First-principles data

r²SCAN+rVV10 with HSE06 band edges gives cubic ZrRh3(110) on a tetragonal AlGaAs2(100) [zincblende (110)] substrate (remark: this method failed a lab check: a barrier's change between two metals on one substrate) an n-type Schottky barrier height of 0.93 eV and a p-type Schottky barrier height of 0.82 eV.
DFT-HSE06 predicts that As-terminated ErAs(001)/GaAs(001) contact with O dopant on the interfacial As site (1.56×10¹⁴ per cm²) (remark: the Fermi level reaches a band edge; a lone dopant may differ; an idealized interface; the same calculation in r2SCAN failed its lab check on Si and Ge) has a barrier height for electrons (Φ_B,n) of 1.30 eV and a Φ_Bp of 0.05 eV.
r²SCAN+rVV10 with HSE06 band edges gives Co(0001) on top of matlockite-type LaOBr(001) an n-type Schottky barrier height of 1.30 eV.
r²SCAN with HSE06 band edges gives GdSi on Si(001), with segregated Ti (remark: this method failed its lab check; 4f levels left out) an n-type Schottky barrier height of 0.35 eV and a p-type Schottky barrier height of 0.77 eV.